compound  space group  case  observed  theory  remark  result
ordered Sr₀.₂Ca₀.₈O  C2/m, no. 12  (101) slab  -  r2SCAN+rVV10  -  electron affinity χ from a semilocal functional 0.25 eV; IE (semilocal DFT) 4.29 eV
PuSi (plutonium monosilicide)  Pnma, no. 62  -  density = 10.15 g/cm³ (FeB type, X-ray density)  r2SCAN  -  volumetric mass density 10.08 g cm⁻³; decomposition energy (negative if stable) -51 meV atom⁻¹; E_coh 4.63 eV/atom; electronic density of states at the Fermi level N(EF) 0.40 per eV per atom
RbDySe₄  P4/nbm, no. 125  -  -  HSE06  4f levels left out  calculated smallest direct band-gap energy Eg,dir 2.09 eV
NdNiGa4  Cmcm  (010) surface  -  r2SCAN  -  hydrogen adsorption energy calculated with the r²SCAN functional -0.26 eV
Ce₂Zn  C2/c, no. 15  -  -  r2SCAN  -  volumetric mass density 7.83 g cm⁻³; decomposition energy (negative if stable) 17 meV atom⁻¹; E_coh 3.30 eV/atom; electronic density of states at the Fermi level N(EF) 1.39 per eV per atom
ZrBeB  P6₃/mmc, no. 194  (0001) slab  -  r2SCAN  -  surface formation energy 2.70 J/m²
Gd3Ga5O12  Ia-3d  ion: H, by: interstitial, directions: 1  -  a search for hops corrected in HSE06 (with a learned potential, which alone relaxed some or all structures)  -  HSE06 diffusion barrier for interstitial hydrogen along the most favourable path 0.507 eV
Y₄IrCu₃  Im-3m, no. 229  (110) slab  -  r2SCAN  -  surface formation energy 1.18 J/m²